Calculated properties

When a neutral bismuth-site vacancy (VBi) (site 1 of 2) in La8SiBi5 (I-4, No. 82) (28-atom cell, from the pure elements) is calculated with r2SCAN, the formation energy is 3.56 eV. We ran r²SCAN+D3(BJ) on a freestanding sheet of HfPt2Se3Te3 (Cm, No. 8) (2 layers) and found that its ionization energy is 4.80 eV.